OH-terminated α-cristobalite SiO2(101) with 4.9 single Si-OH groups per nm², band of the Si-O stretch of O bonded to Hf and Si (mixed with the bend of OH bonded to Hf and Si; Hf-O stretch of O bonded to Hf and Si; one mode per cell) at the reacting site before the step O-HfCl(OH)2* + H2O → O-Hf(OH)3* + HCl (earlier: HfCl4 binds at O-H and loses Cl as HCl, then H2O replaces the grafted group's Cl with OH, releasing HCl (twice)), 1.6 nm² cell by r2SCAN+rVV10 → mean length of the stretching bonds 1.615 Å, Cartesian force constant between the bond's two atoms (along the bond) 25.1 eV/Å², share of the named motion in the band 37 %
(2×1)-reconstructed Si(100) surface with each dimer atom capped by a single H, band of the Si-H stretch of SiH bonded to three Si (the lower in wavenumber of 2 such; 3 modes per cell) at the reacting site after the step Si-H* + Hf(MeCp)2Me(OMe) → Si-Hf(MeCp)2(OMe)* + CH4, 1.2 nm² cell by rev-vdW-DF2 (remark: the product may have lower forms) → mean length of the stretching bonds 1.510 Å
β-Si3N4(0001) (OH: 6.0 nm⁻², NH: 6.0 nm⁻²), band of the O-H stretch of OH bonded to Si (one mode per cell) at the reacting site after the step O-H* + HfCl4 → O-HfCl3* + HCl, 1.5 nm² cell by GGA-PBEsol (remark: the product may have lower forms) → mean length of the stretching bonds 0.973 Å
uncovered (0001) face of ruthenium, band of the antisymmetric Ru-O stretch of O bonded to C and three Ru (mixed with the skeletal bend at Ru bonded to O and 9 Ru; 2 modes per cell) at the reacting site before the step OMe* → O* + CH3* (earlier: OMe is adsorbed alone), 1.0 nm² cell by GGA-PBEsol → mean length of the stretching bonds 2.137 Å